According to r2SCAN+rVV10, N-doped m-HfO₂ (P21/c), 3.12% of anion sites substituted, with 1.56% compensating O vacancies (clamped to the polar phase's (001) plane at -2% biaxial strain, in its own lowest orientation, Hf32O61N2 cell) has an average Born effective charge of Hf of 5.11 e, an average Born effective charge of N of -3.09 e and an average Born effective charge of O of -2.58 e.